crystal & symmetry & case & theory & result \\
\hline
NbW2C2 & R-3m & - & HSE & wavenumber of the lowest-lying optical phonon at the Brillouin zone centre (negative if imaginary) 91.77 1/cm \\
trigonal Sc$_2$YAlN$_4$ & P3m1 & keeping the Sc$_2$InAlN$_4$ lattice & r²SCAN & wavenumber of the lowest-lying optical phonon at the Brillouin zone centre (negative if imaginary) 87.07 1/cm; average electronic part of the relative permittivity 5.854; mean long-wavelength refractive index 2.420; signed birefringence (n$_ε$ − n$_ω$) -0.040 \\
tetragonal YCo$_2$SiP & I4mm & - & SevenNet-l3i5 (machine-learned potential) & wavenumber of the lowest-lying optical phonon at the Brillouin zone centre (negative if imaginary) 150.1 1/cm \\
orthorhombic Be$_2$HgSSe$_2$ & Cmc2$_1$ & - & PBE0 & wavenumber of the lowest-lying optical phonon at the Brillouin zone centre (negative if imaginary) 44.55 1/cm \\
BaFBr & P-6m2 & - & GGA-PBEsol & wavenumber of the lowest-lying optical phonon at the Brillouin zone centre (negative if imaginary) 84.51 1/cm; orientation-averaged phonon thermal conductivity at 300 K 1.995 W/(m·K); κ$_L$ perpendicular to c at 300 K 2.238 W/(m·K); lattice thermal conductivity κ$_L$ along c at 300 K 1.510 W/(m·K); average lattice thermal conductivity of the isotopically pure crystal at 300 K 2.004 W/(m·K) \\
trigonal HgZn$_5$S$_5$Se & P3m1 & - & r²SCAN & wavenumber of the lowest-lying optical phonon at the Brillouin zone centre (negative if imaginary) 25.20 1/cm; orientation-averaged phonon thermal conductivity at 300 K 3.223 W/(m·K); κ$_L$ perpendicular to c at 300 K 4.342 W/(m·K); average lattice thermal conductivity of the isotopically pure crystal at 300 K 3.335 W/(m·K) \\
monoclinic NbRh & P2/m & P = 12 GPa & r²SCAN & wavenumber of the lowest-lying optical phonon at the Brillouin zone centre (negative if imaginary) 87.94 1/cm \\
cubic MgYScIn & F$\bar{4}$3m & - & GGA-PBEsol & wavenumber of the lowest-lying optical phonon at the Brillouin zone centre (negative if imaginary) 140.2 1/cm; electron-phonon coupling constant λ 0.184; mean free path l$_e$ of conduction electrons at 300 K 6.644 nm \\
monoclinic iridium dinitride & P2$_1$/c & - & LDA & wavenumber of the lowest-lying optical phonon at the Brillouin zone centre (negative if imaginary) 182.8 1/cm \\
monoclinic MgBe$_2$SeS$_2$ & Cc & +1.2% strain applied along the [001] axis & GGA-PBEsol & wavenumber of the lowest-lying optical phonon at the Brillouin zone centre (negative if imaginary) 87.49 1/cm \\
Sr2YScPt4Zn2 & C222 & - & GGA-PBEsol & wavenumber of the lowest-lying optical phonon at the Brillouin zone centre (negative if imaginary) 44.34 1/cm \\
orthorhombic InGa$_3$Al$_2$As$_6$ & Pmm2 & - & r²SCAN & wavenumber of the lowest-lying optical phonon at the Brillouin zone centre (negative if imaginary) 52.32 1/cm; orientation-averaged phonon thermal conductivity at 300 K 21.54 W/(m·K); average lattice thermal conductivity of the isotopically pure crystal at 300 K 21.75 W/(m·K) \\
monoclinic Cd$_4$S$_3$Te & Cm & -0.5% strain applied along the [100] axis & Stillinger-Weber (force field) & wavenumber of the lowest-lying optical phonon at the Brillouin zone centre (negative if imaginary) 74.55 1/cm \\
Pb2CaS3 & P-3m1 & - & PET-OMat-S (machine-learned potential) & wavenumber of the lowest-lying optical phonon at the Brillouin zone centre (negative if imaginary) 42.50 1/cm; orientation-averaged phonon thermal conductivity at 300 K 1.384 W/(m·K); κ$_L$ perpendicular to c at 300 K 1.428 W/(m·K); lattice thermal conductivity κ$_L$ along c at 300 K 1.295 W/(m·K); average lattice thermal conductivity of the isotopically pure crystal at 300 K 1.386 W/(m·K) \\
tetragonal MoGeAs & P4/nmm & - & MACE-MPA-0 (machine-learned potential) & wavenumber of the lowest-lying optical phonon at the Brillouin zone centre (negative if imaginary) 109.4 1/cm \\
orthorhombic lutetium vanadate & Cmcm & - & GGA-PBEsol & wavenumber of the lowest-lying optical phonon at the Brillouin zone centre (negative if imaginary) 67.14 1/cm; average electronic part of the relative permittivity 4.070; mean long-wavelength refractive index 2.017 \\